## ZrRu6Ga5 (Cmmm)
r2SCAN results
average Bader volume of Zr: 11.6 Å³
average Bader volume of Ru: 16.7 Å³
average Bader volume of Ga: 11.4 Å³

## YFeAl$_{4}$ (Pmma)
r2SCAN results
d ln M/d ln V: 3.95
bulk modulus (K): 92.3 GPa

## Sc$_{3}$VC$_{4}$ (Immm)
r2SCAN results
scandium 3d occupation number per atom: 1.8
Sc 3d-band center vs. E$_{F}$ (occupied states): -2.73 eV
vanadium 3d occupation number per atom: 3.8
V 3d-band center vs. E$_{F}$ (occupied states): -1.96 eV
carbon 2p occupation number per atom: 3.4
C 2p-band center vs. E$_{F}$ (occupied states): -4.24 eV

## Rb$_{2}$TiCl$_{4}$F$_{2}$ (C2/m)
r2SCAN+rVV10 shifted to the HSE06 gap results
long-wavelength index of refraction: 1.74
clamped-ion dielectric permittivity ε(∞): 3.03
refractive index at a wavelength of 589 nm: 1.79
birefringence in the long-wavelength limit: 0.142
double refraction for 589 nm light: 0.182
reciprocal dispersive power: 19